Crystal & Space group & System & Theory & Result \\
\hline
CHfSiO$_{6}$ & P1 & +2% biaxial strain in the (100) plane & PBEsol & cell volume per atom 12.1 Å³/atom \\
RbNbSe3 & Amm2 & - & SevenNet-l3i5 (machine-learned potential) & E$_{form}$ -0.80 eV atom⁻¹ \\